First-principles data

Compound, Space group, Functional, Mean atomic volume [A^3/atom]
LaIn2BiSe4, P2/m, r2SCAN, 30.6